{"formula": "SiGe:Mn (F-43m, [Mn] = 1.5×10²¹ cm⁻³, 6.25% of the Ge sublattice)", "case": "ordered alloy phase, periodic dopants in the neutral charge state, undoped r2SCAN lattice vectors, spin-orbit effects omitted", "xc": "TASK on r2SCAN geometries", "remark": "not checked against measurements; its carriers are neither clearly free nor bound; the valence band edge is ill-defined", "mean energy of the majority-spin Mn d level in the valence band relative to the VBM [eV]": -0.19, "bottom of the majority-spin Mn d level in the valence band (above the valence band edge) [eV]": -0.37, "top of the majority-spin Mn d level in the valence band above the valence band edge [eV]": 0.08, "occupancy of the spin-majority Mn-derived d level in the VB [%]": 69, "share on Mn of the majority-spin Mn d level in the valence band [%]": 30}
{"formula": "β-Ga2O3 (C2/m) with Mn on 8.33% of the Ga sites (3.2×10²¹ cm⁻³)", "case": "periodic array of neutral dopants, site beside 6 O, at the undoped r2SCAN lattice, site symmetry m, no spin-orbit coupling", "xc": "LAK on r2SCAN geometries", "remark": "not checked against measurements; another form is close in energy, and other methods may prefer it", "mean energy of the majority-spin Mn d level in the valence band relative to the VBM [eV]": -0.31, "bottom of the majority-spin Mn d level in the valence band (above the valence band edge) [eV]": -0.53, "top of the majority-spin Mn d level in the valence band above the valence band edge [eV]": 0.09, "occupancy of the spin-majority Mn-derived d level in the VB [%]": 100, "share on Mn of the majority-spin Mn d level in the valence band [%]": 34}